PuOCl4 [I4/m] by hybrid DFT (HSE06) -> computed band gap 1.72 eV
double perovskite IrNaO6Sm2 by hybrid DFT (HSE06) (remark: 4f levels left out) -> computed band gap 1.51 eV